Simulation summary

When H4GeNCl3 [R3, #146] (at 0.5 GPa) is calculated with vdW-DF2, the lowest optical phonon at the zone centre (negative if imaginary) is 62.30 cm⁻¹.

When hcp aluminum [P63/mmc, #194] (+1.6% uniaxial strain along [0001]) is calculated with DFT (r2SCAN) (remark: without LO-TO splitting), the top optical phonon is 322 cm⁻¹.

When CdTlN3O6 [R3, #146] is calculated with hybrid DFT (HSE06), the calculated smallest direct gap is 3.890 eV.

When MnFe2In3 [P4/mmm] is calculated with DFT-PBEsol, the net moment is 1.25 μB per atom.

When TaRh2Zn [I4/mmm, #139] is calculated with PET-OMat-S (machine-learned potential), the lowest optical phonon at the zone centre (negative if imaginary) is 123.1 cm⁻¹.

We ran DFT-PBEsol on Na2PdF6 [P-3m1, #164] and found that its lowest optical phonon at the zone centre (negative if imaginary) is -110.1 cm⁻¹, its mean electronic relative permittivity is 2.604, its long-wavelength refractive index (mean over directions) is 1.614 and its birefringence (extraordinary less ordinary index) is -0.089.

We ran vdW-DF3-opt2 on ordered Pt2Ge0.5Si0.5 [P4mm, #99] and found that its volume is 15.5 Å³ per atom.

We ran DFT (LDA) on ordered Cd0.5Zn0.5S0.75Te0.25 [R3m, #160] and found that its volume is 23.2 Å³ per atom.

When ScW5 [Cmmm] is calculated with PET-MAD-S 1.6 (machine-learned potential), the energy of formation is 0.03 eV per atom.

We ran PET-OMAD-S (machine-learned potential) on Cu2In [R3m] and found that its energy of formation is 0.20 eV per atom. In the lab, Cu2In (η, P63/mmc) shows a formation enthalpy of -24 kJ/mol.

When LiAgAl2Se4 [I-4, #82] is calculated with PET-MAD-S 1.6 (machine-learned potential) (remark: without LO-TO splitting), the top optical phonon is 365 cm⁻¹.

When antiperovskite Ni3ZnC (-0.8% biaxial strain in the (001) plane) is calculated with DFT (r2SCAN) (remark: without LO-TO splitting), the top optical phonon is 632 cm⁻¹.

When K2PtSeS [C2/c, #15] is calculated with DFT-PBEsol, the static permittivity is 10.2.

When Cu5Al [P-62m, #189] is calculated with DFT-PBEsol, the volume is 11.7 Å³ per atom.

When In2B5P3As4 [R3m, #160] is calculated with DFT (r2SCAN) (remark: doubtful: this method may have relaxed the cell to another structure than the given one), the density of states within about 0.4 eV of the Fermi level is 0.146 states/eV per atom.

When Na2Li2SnO4 [C2/m, #12] is calculated with DFT (r2SCAN), the lowest optical phonon at the zone centre (negative if imaginary) is 156.9 cm⁻¹, the mean electronic relative permittivity is 2.953 and the long-wavelength refractive index (mean over directions) is 1.718.

When MoV2S6 [R-3] is calculated with rVV10+SOC, the density of states within about 0.2 eV of the Fermi level is 0.630 states/eV per atom.

We ran hybrid DFT (HSE06) on Sr4MnPdO6 [C2/m] (remark: doubtful) and found that its shear modulus (Hill average) is 55.00 GPa, its Young's modulus (Hill average) is 139.3 GPa, its highest zone-centre vibration of the computed cell is 616.0 cm⁻¹, its Poisson's ratio (Hill average) is 0.267, its longitudinal speed of sound in a polycrystal is 5.564 km/s and its transverse speed of sound in a polycrystal is 3.138 km/s.

When Ge3Si2C [I-4m2, #119] (+0.5% biaxial strain in the (001) plane) is calculated with MVS, the density of states within about 0.2 eV of the Fermi level is 0.013 states/eV per atom.

We ran DFT (r2SCAN) on monoclinic silver carbonate (at 2.5 GPa) and found that its lowest optical phonon at the zone centre (negative if imaginary) is 17.82 cm⁻¹.

We ran MACE-MPA-0 (machine-learned potential) on Rb2SnH6 [P-3m1, #164] and found that its elastic constant C44 is 10.23 GPa, its Poisson's ratio (Hill average) is 0.304, its longitudinal speed of sound in a polycrystal is 2.871 km/s, its transverse speed of sound in a polycrystal is 1.522 km/s and its elastic Debye temperature is 199.3 K.

When Ga4PN3 [P63mc] is calculated with DFT-PBEsol, the highest zone-centre vibration of the computed cell is 614.5 cm⁻¹ and the energy of mixing from GaN and GaP in the P63mc structure is 149.4 meV/atom.

When Cd4Se3O [P-43m, #215] is calculated with AK13, the birefringence (extraordinary less ordinary index) is 0.000.

We ran DFT (r2SCAN) on L12 CrPd3 (remark: not the ground state) and found that its density is 10.46 g/cm³, its mean distance to the nearest neighbour is 2.752 Å, its lattice constant a is 3.891 Å and its mean distance from the Pd site to its 12 nearest neighbours is 2.752 Å.